Calculated properties

[GGA-PBEsol] C-type Lu₂Si₂O₇, (010) in-plane biaxial strain of +2%: hole mass (harmonic mean over directions) = 2.132 m_e, energy relative to the unstrained cell = 7.674 meV/atom, mean in-plane stress, positive in tension = 5.111 GPa
[GGA-PBEsol] cubic RbPbI3 [Pm-3m]: hole mass (harmonic mean over directions) = 0.146 m_e
[r²SCAN] CaTiO₂Se [P3m1]: hole mass (harmonic mean over directions) = 0.583 m_e
[LDA] Mg3Zn3S5Se [P3m1]: hole mass (harmonic mean over directions) = 0.419 m_e
[LAK] Ta2O5 [Pmmn], on the lattice of V2O5: hole mass (harmonic mean over directions) = 1.790 m_e
[r2SCAN+D3(BJ)-ATM] ordered Hf₀.₅Zr₀.₂₅Ti₀.₂₅O₂ [R3m]: hole mass (harmonic mean over directions) = 0.745 m_e
[GGA-PBEsol] HfTiO4 [R-3m]: hole mass (harmonic mean over directions) = 0.635 m_e
[rev-vdW-DF2] HfGeTi₂O₈ [Pmm2], -3% (001) biaxial strain, out-of-plane dimension fixed: hole mass (harmonic mean over directions) = 2.061 m_e
[r²SCAN] ScGe₂SbSe₅ [P3m1]: hole mass (harmonic mean over directions) = 0.466 m_e
[SCAN] β-GaSe, [11̄00]–[0001] shear strain: +2.25%: hole mass (harmonic mean over directions) = 0.262 m_e [experimental value: unstrained GaSe (hexagonal, P63/mmc): hole mass = 0.8 m_e (in the basal plane)]
[GGA-PBEsol] vacancy-ordered double perovskite K₂SnBr₆ [Fm3̄m], +1.6% (001) biaxial strain, out-of-plane dimension fixed (remark: doubtful): hole mass (harmonic mean over directions) = 1.079 m_e
[GLLB-SC] TiO₂ [Fd3̄m] (remark: doubtful): hole mass (harmonic mean over directions) = 1.689 m_e [experimental value: TiO2 (anatase, I41/amd): hole mass = 0.8 m_e (298 K)]
[r²SCAN] Ga2AlN3 [Immm], +0.5% uniaxial strain along [001]: hole mass (harmonic mean over directions) = 0.593 m_e, energy relative to the unstrained cell = 0.356 meV/atom, uniaxial stress, positive in tension = 2.248 GPa
[GGA-PBE] LiNbO₃ [C2/m]: hole mass (harmonic mean over directions) = 1.490 m_e
[GGA-PBE] ZrSi₃O₈ [P2/m]: hole mass (harmonic mean over directions) = 1.786 m_e
[r²SCAN] Sc₃Ga₂AlN₆ [Cm]: hole mass (harmonic mean over directions) = 0.650 m_e